| compound | symmetry | case | theory | remark | result |
|---|---|---|---|---|---|
| LuHf2In5 | Cmmm, orthorhombic | - | PBEsol | - | formation enthalpy -0.20 eV per atom |
| Zr2S3 | R-3, rhombohedral | - | r²SCAN | - | mean atomic volume 21.1 Å³ per atom |
| CoCu3Al | I4mm | - | HISS | - | density of electronic states g(E) within roughly 0.2 eV on either side of the Fermi level 0.237 states/eV per atom; spin polarisation of the electronic states near the Fermi level -16.00 %; max. atomic spin moment ms 2.274 Bohr magnetons |
| SrCuF4 | I4/mcm, tetragonal | Cr_Cu defect, 1 in 4 | PBEsol | doubtful: the moment doesn't fit the electron count, so bands are partly filled on this k-mesh | calculated widest DOS gap near the Fermi level EF 2.140 eV; calculated energy separation between the highest filled and lowest empty states 0.000 eV |